Calculated properties

When the reaction CH2CNHCH2* → CH2CNHCH* + H* on Rh(111) is calculated with harmonic transition-state theory on optB88-vdW//rev-vdW-DF2 (remark: the same calculation in rev-vdW-DF2 missed its lab check on barriers), the log10 k_f(200 °C) in s⁻¹ is 7.1, the log10 k_f(300 °C) in s⁻¹ is 8.2, the log10 k_f(400 °C) in s⁻¹ is 9.0 and the base-10 logarithm of the per-site reverse rate constant in s⁻¹ at 300 °C and unit coverages is 7.4. When a freestanding nanowire (growth direction [010], diameter 0.44 nm) of TiSi2 (space group Fddd, no. 70) (with a the shortest axis and c the longest, 9 atoms per repeat, as Ti3Si6) is calculated with DFT (r2SCAN), the broken-bond fraction of the ideal bulk-truncated structure (bulk bonds ≤ 3.06 Å) is 53 % and the fraction of atoms with CN < CN_bulk in the ideal bulk-truncated structure is 100 %. When the reaction HfCl4 → HfCl3* + Cl* (dissociative adsorption) on clean β-Si3N4(0001) (1.50 nm² cell) is calculated with r²SCAN+rVV10 (remark: other bonds change too; the saddle covers only a later part of the step), the zero point energy correction to the activation barrier from the path's start is -0.02 eV and the zero-point vibrational contribution to the energy of the activated complex, relative to the separated reactants is 0.03 eV. When monoclinic (P21/c) ZrO2 with Ge on 12.5% of the cation sites, with the dopants filling adjacent cation planes in turn, normal to the polar phase's b axis (stress-free, Zr28Ge4O64 cell) is calculated with hybrid DFT (HSE06) (remark: not checked against measurements), the short lattice constant of the pseudocubic cell is 5.090 angstrom, the middle pseudocubic lattice parameter is 5.118 angstrom and the largest pseudocubic lattice parameter is 5.357 angstrom. We ran PBEsol on rescaled r²SCAN geometries on O migration by the interstitial mechanism in Zr (space group P63/mmc) (remark: the same calculation in r2SCAN missed its lab check on diffusivities) and found that its classical energy barrier to three-dimensional migration (no ZPE) is 1.99 eV and its E_m for 3D diffusion (incl. r2SCAN ZPE) is 1.98 eV. We ran LAK with a full core hole on r²SCAN geometries on an O atom (of a hydroxyl; neighbours Zn at 1.98 Å (which has 4 O), In at 2.19 Å (5 O), In at 2.53 Å (6 O); H at 0.970 Å; 0.97 Å from the defect) at interstitial H (charge +1; as a hydroxyl; nearest metals Zn at 2.3 Å, In at 2.6 Å, In at 2.8 Å, Ga at 2.8 Å and Zn at 3.3 Å) in amorphous InGaZnO_x (In/Ga/Zn molar ratio 1/1/2) (1 eV broadening, energy scale calibrated to ZnO's measured peak) (remark: such values missed their lab check; a learned potential made the glass) and found that its O K-edge absorption onset at a cross section of 0.25 Mb is 533.41 eV, its O K-edge XAS centroid (528–548 eV) is 539.12 eV, its E_peak (O K-edge XAS, peak 1 of 3) is 535.4 eV, its energy of the 2nd of 3 maxima in the oxygen K-edge X-ray absorption spectrum is 538.7 eV and its O K-edge absorption peak energy (3rd of 3 peaks) is 544.3 eV. When a vacancy on the silicon sublattice paired with an arsenic dopant on a silicon site in 4H-SiC (4H polytype, charge -2, spin 1/2, on the quasi-cubic site of Si and the quasi-cubic site of Si, about C1 symmetry) is calculated with DD-PBE0 on HSE06 geometries, the N↑ − N↓ summed over all As atoms is 0.00 electrons, the N↑ − N↓ summed over all C atoms is 0.95 electrons and the N↑ − N↓ summed over all Si atoms is 0.05 electrons. We ran r²SCAN with semicore states on an In atom (bonded to 5 O at 2.06 to 2.24 Å) in underdense amorphous InGaZnO4 of density 5.24 g/cm³ (defect-free, quenched sample 7) (remark: such values missed their lab check, which had only other elements; a learned potential made the glass) and found that its ¹¹⁵In NQCC (C_Q) is 263 MHz. We ran r²SCAN+rVV10 with PBEsol's Born charges and ε∞ on the layered Ruddlesden-Popper perovskite Sr3Zr2O7 ((001) film at +2% biaxial strain, space group Cmc21, the ideal Ruddlesden-Popper cell's axes a ≤ b, single domain at 0 K and fixed strain) (remark: not checked against measurements; the cell is polar, so this may be a frozen ferroelectric's response) and found that its relative permittivity normal to the film between −1 and +1 MV/cm is 17.1, its through-thickness polarization induced by a 1 MV/cm field is 1.42 μC/cm² and its out-of-plane energy storage density at 1 MV/cm is 0.71 J/cm³. We ran HSE06 on r²SCAN geometries on a Zn atom (neighbours O at 1.96, 1.96, 2.02 and 2.06 Å; nearest metal Zn at 2.79 Å; 4.03 Å from the defect) at an O vacancy (charge +1; the missing O was bonded to 2 Ga and 1 Zn; nearest metals Zn at 1.8 Å, Ga at 1.9 Å, Ga at 2.3 Å, Zn at 2.8 Å and Ga at 3.4 Å) in amorphous Ga-Zn oxide (Ga:Zn = 1:2) (remark: not checked against measurements; a learned potential made the glass; it may ionize in a larger cell; the isotropic part lacks core polarization; this form is never the stable one in HSE06) and found that its a_iso(⁶⁷Zn) is 19.8 MHz, its smallest-magnitude principal value of the ⁶⁷Zn hyperfine tensor is 18.7 MHz, its ⁶⁷Zn hyperfine tensor eigenvalue of second-largest magnitude is 19.5 MHz and its ⁶⁷Zn hyperfine coupling A_zz (largest-magnitude principal value) is 21.3 MHz. We ran CCSD(T)//ωB97X-D3(BJ) on the gas-phase dissociative ionization e⁻ + Fe(NO)2 → Fe(NO) + NO⁺ + 2 e⁻ (remark: not checked against measurements; a ground state's spin is unsure) and found that its 0 K thermochemical limit for the reaction is 11.45 eV. When IrHfGe (space group Pnma, no. 62) (r2SCAN structure, axes b < a < c) is calculated with DFT (PBEsol), the specific Sharvin conductance, (111) plane is 0.385 ×10¹⁵ S/m². When the gas-phase dissociation Mo(O)Me⁺ → MoO + CH3⁺ is calculated with ωB97M-V//ωB97X-D3(BJ) (remark: not checked against measurements), the dissociation energy at 0 K is 5.10 eV. We ran rev-vdW-DF2 on the surface reaction CHCN_ads → CH_ads + CN_ads over Cu(111) and found that its breaking C–C bond length in the transition state is 2.02 angstrom, its rigid-slab imaginary frequency at the first-order saddle point, given as a positive number is 408 cm-1, its q_Bader(ads) at the TS is -0.91 e and its ZPE difference between transition state and initial state is -0.07 eV. We ran DFT (r2SCAN) on GaN (space group P63mc, no. 186) (wurtzite structure, in compression along [2-1-10], other stresses relaxed) (remark: past the peak, where the crystal may have given way; past the first instability in r2SCAN) and found that its transverse strain perpendicular to the loading direction and to [0001] at 28% compressive strain is 9.1 %. When interstitial fluorine in amorphous indium gallium zinc oxide (In:Ga:Zn = 1:3:6) (charge -1, as a fluoride ion, with F bonded to Ga at 1.91 Å, Ga at 2.02 Å) is calculated with DFT (r2SCAN) (remark: a learned potential made the glass), the highest local vibrational mode frequency of the defect (harmonic, frozen host) is 474 cm-1 and the Bader charge q_Bader of that F is -0.81 e. When NH3* → NH2* + H* on Mo(321) precovered with 9.0 C/nm² (1.11 nm² cell) is calculated with r²SCAN+rVV10//rev-vdW-DF2 (remark: not checked against measurements; the surface itself rearranges; the layer rearranges into a higher form than its reference, and a lower one may exist; the search may have missed a lower arrangement of the layer; may include a further rebuilding of the surface), the ΔE_rxn (species adsorbed separately) is -0.71 eV. We ran r²SCAN+rVV10 on one Sb atom on free-standing monolayer 1H-MoS2 with two S vacancies, one in each face and as close as they can be (remark: this method missed its lab check) and found that its binding energy at the most stable site, relative to the free atom (positive = bound) is 2.89 eV, its energy at the penetration transition state, referenced to the free atom is 0.68 eV, its ΔE at the most stable site vs. bulk Sb is -0.10 eV, its transition-state energy of through-layer migration, bulk antimony as reference is 3.47 eV, its energy of the lowest-energy site referenced to the adatom on the pristine sheet is -2.61 eV and its energy of the penetration transition state referenced to the adatom on the pristine sheet is 0.96 eV. When an In atom (bonded to 5 O at 2.08 to 2.23 Å) (the lower in coupling of 2 such) in amorphous InGaZnO_x (In/Ga/Zn molar ratio 10/1/1) (defect-free, quenched sample 4) is calculated with HSE06 on r²SCAN geometries (remark: such values missed their lab check, which had only other elements; a learned potential made the glass), the ¹¹⁵In NQCC (C_Q) is -193 MHz. When the aqueous cleavage of the Sc-O bond of Sc(OH)F(H2O)-OSc(OH)2(H2O) (a cluster model of Sc2O3) by F⁻ (3 further explicit waters, etchant at 1 mol/L, an alternative to the lowest path found, a path on which the metal first binds the new group) is calculated with PBE0-D3(BJ)/SMD//B3LYP-D4 (remark: this method missed its lab check; the metal has fewer neighbors than in many solids, so may react far more easily than its film; the metal may hold too few waters; ωB97M-V's barriers on metals are below measured ones; forms with a further bridge, which can be much lower, were left out), the free energy of activation ΔG_act (25 °C, max. rise from reactants or any prior minimum) is 44.8 kJ mol⁻¹. We ran r²SCAN ΔSCF on r²SCAN+rVV10 geometries on a C atom (bonded to 3 H and C; C-C 1.52 Å; one of 2 alike) of intact adsorbed Hf(NEtMe)4 on amorphous SiO2 bearing 4.1 OH groups per square nanometer (coverage 0.69 per nm²) (remark: its lab check passed, but had no case like this; one small patch, and a learned potential made the glass; the surface is metastable, as it has a lower form; at best metastable, as a reacted form is lower) and found that its C 1s core-level binding energy (CLBE, from the surface's pre-adsorption vacuum level, aligned to one measured peak) is 289.81 eV. We ran harmonic transition-state theory on RPBE//rev-vdW-DF2 on the reaction SiH3SiH2* → SiH3* + SiH2* on Si-terminated NbSi2(10-12) (remark: the surface itself rearranges; the barrier may be far too high, as the path may not begin at the reactant's lowest pose) and found that its log10 k_f(200 °C) in s⁻¹ is 3.8, its log10 k_f(300 °C) in s⁻¹ is 5.5, its log10 k_f(400 °C) in s⁻¹ is 6.7 and its base-10 logarithm of the per-site reverse rate constant in s⁻¹ at 300 °C and unit coverages is 2.2. We ran DFT (r2SCAN) on an O atom (bonded to 3 Zn; 2.75 Å from the defect) at interstitial H (charge +1; as a hydroxyl; nearest metals In at 2.6 Å, In at 2.7 Å, Zn at 2.7 Å, Zn at 2.8 Å and Zn at 3.0 Å) in amorphous InGaZnO_x (In/Ga/Zn molar ratio 2/1/2) (remark: not checked against measurements; a learned potential made the glass; without the cell's charged background, about 0.2 eV higher per unit of positive charge; with the core hole its sign may differ) and found that its initial-state contribution to the O 1s binding energy shift from the average over O atoms in the defect-free film is -0.30 eV and its initial-state ΔBE(O 1s) vs. the same atom without the defect is 0.08 eV. We ran RPBE on rescaled rev-vdW-DF2 geometries on substitutional As on one Si site 4.4 Å below the Si-terminated (112) surface of tetragonal MoSi2 (remark: the same calculation in rev-vdW-DF2 missed its lab check on pure metals) and found that its substitution energy E_sub with AsH3 gas minus 3/2 H2 as the As reservoir and solid Si as the Si reservoir is 0.33 eV. We ran r²SCAN+rVV10 on Be-doped tetragonal (P42/nmc) Hf0.5Zr0.5O2 with Be on 3.12% of cation sites and compensating vacancies on 1.56% of O sites (stress-free, one quasi-random Zr16Hf15BeO63 cell) and found that its mean Bader charge on Be atoms is 1.76 e, its mean Bader charge on Hf atoms is 2.73 e, its mean Bader charge on Zr atoms is 2.69 e and its mean Bader charge on O atoms is -1.36 e. When a rearranged m-HfO2(001) slab with HCl adsorbed on the bare surface at an areal density of 8.5 nm⁻² (1.05 nm² cell) is calculated with r²SCAN+rVV10 (remark: a rebuilt layer, which a real surface needn't reach; from a provisional projection), the average Cl–Hf ICOHP of added Cl bonded to 1 Hf is -4.03 eV and the mean ICOBI per Cl–Hf bond, added Cl with 1 Hf neighbors is 0.64. When an I atom (in ITi; bonded to Ti) of reacted TiI4 (split into ITi (on O and Ru) and 3 × I (on Ru)) on 0.25 ML O(hcp)/Ru(0001)-(2×2) (coverage 0.99 per nm²) is calculated with r²SCAN+rVV10 (remark: other products may be lower), the bond distance R(I–Ti) is 2.64 angstrom and the vertical position with respect to the top non-H surface atom prior to adsorption is 3.5 angstrom. When the removal of one surface atom as ZrF4(g) on fluorinated monoclinic ZrO2(001), with 7.5 bridging F per nm², after adsorbing 1.9 HF per nm² (1.07 nm² cell) is calculated with r²SCAN+rVV10 (remark: not checked against measurements; an upper bound), the energy of removal at the most favourable site found, using surface ligands where any are needed is 5.12 eV. When the reaction C4F10(g) → 2 C2F5(g) (parent molecule: decafluorobutane) is calculated with r²SCAN-D4//ωB97X-D3(BJ) (remark: not checked against measurements), the BDE at 0 K is 3.38 eV. When the unimolecular gas-phase decomposition of RhF(OH) to RhF + OH is calculated with ωB97M-V//ωB97X-D3(BJ) (remark: not checked against measurements), the BDE at 0 K is 3.30 eV. We ran r²SCAN+rVV10 on atomic H adsorbed on Si(111), with one Cl on each top Si atom (coverage 0.87 per nm²) (remark: at best metastable, as a reacted form is lower in r2SCAN+rVV10; a bond of the surface opens) and found that its shortest H-Si bond length between adsorbate and surface is 1.50 angstrom. We ran HSE06-D3(BJ)//r²SCAN+rVV10 with a CCSD(T) cluster correction on the reaction H(g) + Br* → HBr(g) (abstraction by a radical) at a surface Ge atom on Br-covered Ge(111) (1.25 nm² cell) (remark: r2SCAN+rVV10 missed its lab check on barriers; no saddle was found) and found that its energetic span of the reaction path, desorption included (largest rise from any state to a later one) is 0.36 eV.